Simulation summary

polar orthorhombic hafnium oxide (Pca21), Hf-site Sr, charge -1, spin 1/2, about C1 symmetry, nucleus: Hf with 7 O at 2.02 to 2.24 Å, 2.08 Å from the atom with the most spin | PBEsol on HSE06 geometries (remark: this charge is never the stable one; the electron may be partly the host's own) | Voronoi spin population of the atom -0.009 electrons
α-cristobalite SiO2(101) with a single-silanol density of 4.9 nm⁻², reaction O-H* + GeH4 → O-GeH3* + H2 (first ligand exchange), 1.63 nm² cell | HSE06-D3(BJ)//r²SCAN+rVV10 with a ωB97M-V cluster correction (remark: r2SCAN+rVV10 missed its lab check on barriers) | E_act (adsorbed reactants → TS) 2.15 eV | barrier height measured from the separated reactants 1.89 eV | reverse barrier from the adsorbed products 2.22 eV | overall kinetic barrier (largest E_later − E_earlier over all pairs of states, counting desorption) 2.15 eV
clean (110) surface of molybdenum, intact adsorbed 2,2,6,6-tetramethyl-3,5-heptanedione (enol), coverage 0.65 per nm² | r²SCAN on r²SCAN+rVV10 geometries | work function after adsorption 3.52 eV
a-In–Ga–Zn–O with cation ratio In:Ga:Zn = 3:2:1, O atom (bonded to 2 In, 1 Ga and 1 Zn; 3.32 Å from the defect) at an O vacancy (charge +2; the missing O was bonded to 1 In, 2 Ga and 1 Zn; nearest metals In at 2.3 Å, Ga at 2.3 Å, Ga at 2.4 Å, Zn at 2.9 Å and Ga at 3.0 Å) | r²SCAN (remark: not checked against measurements; a learned potential made the glass; without the cell's charged background, about 0.2 eV higher per unit of positive charge; with the core hole its sign may differ) | O 1s XPS binding energy shift (initial-state approximation) referenced to the mean of all O sites in the defect-free film 0.05 eV | change in the atom's initial-state O 1s binding energy on introducing the defect -0.36 eV
clean, 2×1-reconstructed (001) face of silicon, band of the bend of SiH bonded to three Si (2 modes per cell) at the reacting site after the step NH3(g) → NH2* + H* (at the two atoms of one dimer (bare Si and bare Si)), 2.4 nm² cell | rev-vdW-DF2 (remark: not checked against measurements; the product may have lower forms) | absolute IR intensity A per cell (E-field perpendicular to the surface) 0.5 km/mol
bare InAs(110), neutral N atom on As's site, 1.57 nm² cell | rev-vdW-DF2//r²SCAN+rVV10 (remark: r2SCAN+rVV10 missed its lab check) | segregation energy, 6th atomic layer → first (top) atomic layer (negative = favourable) 0.18 eV | segregation energy, 6th atomic layer → 2nd atomic layer (negative = favourable) -0.16 eV | segregation energy from the sixth atomic layer to the third atomic layer, negative if favourable 0.10 eV | ΔE_seg (L6 → L4), <0 favourable -0.03 eV
amorphous Si3N4 with surface NH2 (4.3 nm⁻²) and NH (4.3 nm⁻²), band of the Si-N stretch of NH2 bonded to Si (3 modes per cell) at the reacting site before the step N-H* + Hf(NMe2)4 → N-Hf(NMe2)3* + HNMe2, 1.2 nm² cell | rev-vdW-DF2 (remark: one small patch, and a learned potential made the glass) | mean length of the bonds involved in the stretch 1.737 Å
AlH(CH3)2(ads) → Al(CH3)2(ads) + H(ads) over Cp-precovered (3.7 per nm²) Al/Ni-terminated NiAl(110), 1.64 nm² cell | optB88-vdW//rev-vdW-DF2 (remark: the same calculation in rev-vdW-DF2 missed its lab check on clean surfaces' barriers; the layer rearranges into a higher form than its reference, and a lower one may exist; any barrier to entering the layer is left out) | ETS relative to the gas-phase reactant -1.02 eV
alpha-Al2O3 (R-3c), Ge on Al's site, net spin 1 μB at charge -2 and 0 μB at charge -3 | r²SCAN (remark: one charge is never the lowest (negative U); such values missed their lab check) | 0 K emission peak width (FWHM) for capture of a VBM hole by the -3 charge state 0.61 eV
monoclinic zirconia, Zr-site Ge next to Zr-site Ge, charge +1, spin 1/2, about Ci symmetry, nucleus: Ge with 5 O at 1.82 to 1.96 Å, part of the defect, 1.85 Å from the atom with the most spin, mean of 2 alike | HSE06 (remark: the sign means little, as η is near 1) | nuclear quadrupole coupling constant CQ of ⁷³Ge 23.8 MHz | asymmetry parameter η 0.98
Al(CH3)3 on η2-CuAl(001) with mixed Al/Cu termination (cell axes ordered b < c < a) | rev-vdW-DF2 | change in zero-point energy upon adsorption 0.03 eV | total net Bader charge summed over the adsorbate atoms -0.28 e | work function change upon adsorption at one adsorbate per 1.23 nm² -0.27 eV | highest harmonic wavenumber of the adsorbate 3009 cm-1
single Ru adatom at a square-microfaceted A step of Ru(0001) whose edge has W in every third site | GGA-PBEsol (remark: the added element's arrangement is assumed) | energy at the lower step edge relative to the terrace -1.343 eV
HZO (HfZrO4) (Pc), O-site F next to O-site F, polar orthorhombic phase, Hf and Zr in alternate (001) planes, charge +1, spin 1/2, on the O site with 1 Hf and 2 Zr at a mean 2.11 Å and the O site with 2 Hf and 1 Zr at a mean 2.11 Å, about C1 symmetry, nucleus: Zr with 7 O at 2.06 to 2.26 Å, 3.42 Å from the atom with the most spin | DD-PBE0 on HSE06 geometries (remark: hardly checked against measurements for such a metal; this charge is never the stable one; the orbital term is left out, and may be large; the isotropic part lacks core polarization) | axial hyperfine parameter b of ⁹¹Zr (defined by A∥ = a + 2b) 1.19 MHz
4H-SiC(11-20), clean before adsorbing 29.8 O nm⁻², 1.07 nm² cell | r²SCAN+rVV10 (remark: a rebuilt layer, which a real surface needn't reach) | average Bader atomic charge before the modification, for lifted surface C bonded to 2 of the added O -2.76 e | average Bader charge after modification on lifted surface C bonded to 2 added O 1.47 e
(111)-oriented aluminum with 3.6 × 10¹⁴ bromine atoms/cm² added to its bare surface, recoil ejection of Br from the surface, kick along the outward normal to the Br atom, which has 1 Br-Al bond to the surface and is outermost, 0.83 nm² cell at 0 K | r²SCAN molecular dynamics (remark: not checked against measurements) | outward E_kin of BrAl after escape (estimate for 3.5 eV recoil) 0.05 eV | outward E_kin of BrAl after escape (estimate for 4.65 eV recoil) 0.82 eV
magnesium oxide (MgO) (Fm-3m), Mg-site Li next to Mg-site Ga, charge -1, spin 1/2, about C2v symmetry, nucleus: O with 5 Mg at 2.05 to 2.12 Å and 1 Ga at 2.18 Å, 2.18 Å from the atom with the most spin, mean of 2 alike | PBEsol on HSE06 geometries (remark: this charge is never the stable one) | isotropic ¹⁷O hyperfine constant A_iso -109 MHz | ¹⁷O anisotropic HFCC A_aniso (A∥ = A_iso + 2A_aniso) -9.08 MHz | ¹⁷O quadrupolar coupling constant CQ -1.41 MHz | Voronoi spin population of the atom 0.069 electrons